## Co$_6$AgCu (space group C2/m), Fe incorporated on the Co sublattice (next to 2 Ag, 8 Co and 2 Cu), 1 in 24
r²SCAN results
N(E) within ~0.4 eV of E$_F$: 0.796 states/eV per atom
spin polarization around the Fermi energy: -68.51 %
net spin magnetic moment per cell: 45.84 Bohr magnetons
largest on-site spin moment: 2.933 Bohr magnetons

## AgZn2Ga (space group P4/mmm), Co substituting for Zn, 1 in 16
r²SCAN results
remark: doubtful: the k-mesh, or the interpolation on it, may be too coarse
N(E) within ~0.4 eV of E$_F$: 0.256 states/eV per atom

## Y$_4$RhAl (space group F$\bar{4}$3m), Tl incorporated on the Al sublattice, 1 in 4
r²SCAN results
N(E) within ~0.4 eV of E$_F$: 0.768 states/eV per atom

## PdTe$_2$ (space group P$\bar{3}$m1), Ga incorporated on the Pd sublattice, 1 in 9
HSE03 results
N(E) within ~0.4 eV of E$_F$: 0.389 states/eV per atom

## YScGe$_2$ (space group Pmc2$_1$), neutral Sc-on-Y antisite defect, 32-atom cell
r²SCAN+D3(BJ)-ATM results
N(E) within ~0.4 eV of E$_F$: 0.462 states/eV per atom

## Ba$_3$ScNb$_2$O$_9$ (space group P$\bar{3}$m1), neutral Ba-site vacancy (site 2 of 2), 45-atom cell
HSE03 results
remark: doubtful: the average over energy may be far from the value at the Fermi level itself, and can even change the other way
N(E) within ~0.4 eV of E$_F$: 0.148 states/eV per atom

## Ba$_2$MgCu$_2$ (space group P4/mbm)
r²SCAN results
N(E) within ~0.4 eV of E$_F$: 0.672 states/eV per atom

## Hf$_3$VN$_4$ (space group R$\bar{3}$m), Nb incorporated on the Hf sublattice (site 1 of 3), 5.56% Nb
rev-vdW-DF2 results
N(E) within ~0.4 eV of E$_F$: 0.419 states/eV per atom

## TaW$_2$Mo$_3$C$_3$ (space group Cm), neutral C-site vacancy (next to 4 Mo, 1 Ta and 1 W), 27-atom cell
r²SCAN results
N(E) within ~0.4 eV of E$_F$: 0.436 states/eV per atom

## TaIr (space group Pmma), Au incorporated on the Ir sublattice (site 1 of 2), 1 in 12
GGA-PBEsol results
N(E) within ~0.4 eV of E$_F$: 0.740 states/eV per atom

## NbNi$_2$Al (space group P4/mmm)
HSE results
N(E) within ~0.4 eV of E$_F$: 0.477 states/eV per atom

## Mg$_3$Y$_3$PdAuCu (space group P3), neutral Y self-interstitial, 27-atom cell
SCAN+rVV10 results
remark: doubtful: a label or description may not fit the structure that was computed
N(E) within ~0.4 eV of E$_F$: 0.653 states/eV per atom

## TaPt$_2$SSe$_5$ (space group P3m1)
DFT-LDA results
N(E) within ~0.4 eV of E$_F$: 0.284 states/eV per atom

## Ca3La3Pd4 (space group C2)
GGA-PBEsol results
N(E) within ~0.4 eV of E$_F$: 0.755 states/eV per atom

## rock-salt ScP (space group Fm-3m), Te substituting for P, 1 in 27
DFT-LDA results
N(E) within ~0.4 eV of E$_F$: 0.156 states/eV per atom

## HfNb$_3$O$_8$ (space group R$\bar{3}$m), N incorporated on the O sublattice (site 1 of 4), 4.17% N
GGA-PBEsol results
remark: doubtful: the average over energy may be far from the value at the Fermi level itself, and can even change the other way
N(E) within ~0.4 eV of E$_F$: 0.733 states/eV per atom

## Ti$_5$Ge$_3$ (space group P6$_3$/mcm), Ni incorporated on the Ge sublattice, 1 in 12
GGA-PBEsol results
N(E) within ~0.4 eV of E$_F$: 0.801 states/eV per atom

## Ti$_2$Mn$_2$Rh$_2$GaAl (space group P$\bar{4}$m2)
GGA-PBEsol results
N(E) within ~0.4 eV of E$_F$: 0.894 states/eV per atom
spin polarization around the Fermi energy: -73.97 %
largest on-site spin moment: 1.096 Bohr magnetons

## LaFe$_5$Al$_7$ (space group C2), Ru incorporated on the Fe sublattice (next to 7 Al and 3 Fe), 1 in 10
GGA-PBEsol results
N(E) within ~0.4 eV of E$_F$: 0.686 states/eV per atom
spin polarization around the Fermi energy: -15.83 %
net spin magnetic moment per cell: 14.47 Bohr magnetons
largest on-site spin moment: 2.051 Bohr magnetons

## Nb$_4$AlC$_2$As (space group P$\bar{6}$m2), neutral As-site vacancy, 32-atom cell
vdW-DF3-opt1 results
N(E) within ~0.4 eV of E$_F$: 0.425 states/eV per atom

## Ta$_2$NbAl$_9$ (space group I4/mmm)
r²SCAN+rVV10 results
N(E) within ~0.4 eV of E$_F$: 0.157 states/eV per atom

## Ta$_2$Sn$_3$S$_2$Se$_8$ (space group P3m1), Br incorporated on the S sublattice (next to 3 Ta), 1 in 6
HSE06+D3(BJ) results
N(E) within ~0.4 eV of E$_F$: 0.218 states/eV per atom

## HfMoSi$_4$ (space group P4/mmm), neutral Mo-site vacancy, 24-atom cell
DFT-LDA results
N(E) within ~0.4 eV of E$_F$: 0.400 states/eV per atom

## Yb$_7$Au$_3$ (space group P6$_3$mc)
r²SCAN results
remark: doubtful
N(E) within ~0.4 eV of E$_F$: 6.514 states/eV per atom

## RuIr$_3$ (space group P6$_3$/mmc), Pd incorporated on the Ir sublattice, 1 in 18
DFT-LDA results
N(E) within ~0.4 eV of E$_F$: 1.106 states/eV per atom

## Zr$_2$PtSi$_2$ (space group C2/m)
HSE results
N(E) within ~0.4 eV of E$_F$: 0.413 states/eV per atom

## W (space group Pm-3n), Ag substituting for W (14-fold site), 3.12% Ag
optB86b-vdW results
N(E) within ~0.4 eV of E$_F$: 0.480 states/eV per atom

## W2TiVO8 (space group Imm2)
HSE results
N(E) within ~0.4 eV of E$_F$: 0.347 states/eV per atom

## YSi$_3$ (space group I4/mmm), Hf incorporated on the Y sublattice (site 1 of 2), 25% Hf
GGA-PBEsol results
N(E) within ~0.4 eV of E$_F$: 0.414 states/eV per atom

## BaPdRhGe$_2$ (space group I$\bar{4}$m2), neutral H in an interstitial position, 25-atom cell
rev-vdW-DF2 results
N(E) within ~0.4 eV of E$_F$: 0.576 states/eV per atom

## Sc$_3$Ir$_2$CoSn$_3$ (space group P$\bar{6}$2m)
HSE03 results
N(E) within ~0.4 eV of E$_F$: 0.281 states/eV per atom
spin polarization around the Fermi energy: -17.66 %
largest on-site spin moment: 1.191 Bohr magnetons

## Ti$_2$IrAl$_3$ (space group P6$_3$/mmc), Ru incorporated on the Ir sublattice, 1 in 6
HSE results
N(E) within ~0.4 eV of E$_F$: 0.423 states/eV per atom
spin polarization around the Fermi energy: 25.53 %
net spin magnetic moment per cell: 14.37 Bohr magnetons
largest on-site spin moment: 1.102 Bohr magnetons